Task: estimate the HSE06 result for SrCa3MgIn3 in R-3m (R-3m order with 50% unlike pairs) (remark: doubtful: it includes the strain energy of another functional's geometry).
Answer: energy relative to the R3m order with 50% unlike pairs 5.117 meV/atom

Task: estimate the GGA-PBEsol result for Al3Rh2 in Fddd, no. 70.
Answer: volume 13.9 Å³ per atom